Calculated properties

Crystal  Space group  Functional  Average DOS within approximately ±0.2 eV of the Fermi level [states/eV per atom]  VRH shear modulus G [GPa]  Isotropic Young's modulus in the Voigt–Reuss–Hill (VRH) scheme [GPa]  Voigt-Reuss-Hill Poisson ratio ν_VRH  Polycrystalline longitudinal sound velocity [km/s]  Transverse elastic wave velocity in the polycrystal [km/s]
W5Ag  Cmmm  HISS  0.488  97.24  263.0  0.352  4.899  2.340